Simulation summary

CsMnO2 in I-42d, #122 by r2SCAN+U => formation energy -1.80 eV atom⁻¹
Zr4N3 in P4/mmm, #123 by r2SCAN => crystal density 6.98 g/cm3, energy above the convex hull of competing phases 49 meV/atom, cohesion energy 6.96 eV atom⁻¹, Fermi-level density of states 0.65 per eV per atom
Cs3TaSb8(4 0 -1) surface in C2, #5 by r2SCAN+rVV10 => specific surface energy 0.22 J/m^2
Ag2SiTe3 in Cc, #9 by r2SCAN => volume per atom 30.4 Å3/atom
RbErBeCl6 in P3, #143 by r2SCAN+rVV10 (remark: 4f moments left out) => magnetization M 0.00 μ_B/atom
Cu2Au2SiSe4 in I222, #23 by r2SCAN+D4 => modulus of rigidity 18 GPa, elastic modulus (E) 45 GPa
In3S2 in C2/m, #12 by r2SCAN => crystal density 4.75 g/cm3, cohesion energy 3.09 eV atom⁻¹
NiAu3O6 in P3121, #152 by r2SCAN+U => bulk modulus K 55 GPa
tetragonal Ba2YCu3O6 by r2SCAN+U => modulus of rigidity 47 GPa, elastic modulus (E) 123 GPa
Tb4YN3 in R-3m, #166 by r2SCAN => crystal density 8.11 g/cm3, Fermi-level density of states 0.217 per eV per atom
K2SrHgSbAs in Pmc21, #26 by r2SCAN => modulus of rigidity 15 GPa, elastic modulus (E) 36 GPa
Al28Si6P21 in P-4m2, #115, wavelength: 555, thickness: 200 by r2SCAN => lowest plasma energy ħω_p over all polarisations 0.00 eV, ratio of the two largest principal plasma energies (smaller/larger) 1, R(555 nm) 32 %, −ε_1/ε_2 at 555 nm 0.00, color coordinate L* 63, a* value -3